Computed values

Formula & Space group & Functional & Remark & ΔH_mix from the Fm-3m end members Ru and Rh [meV atom⁻¹] \\
\hline
cubic Ru3Rh & No. 221 & GGA-PBE & doubtful & -12.13 \\